* SnCl4 adsorbate on a distorted, bare cubic TaN(100) slab, undissociated, 0.65 molecules/nm²: rev-vdW-DF2 (remark: partly dissociated, with a bond stretched by over 18%; the thin slab distorts; the surface is metastable, as it has a lower form; at best metastable, as a reacted form is lower in r2SCAN+rVV10) shortest bond from adsorbate Cl to surface Ta 2.50 angstrom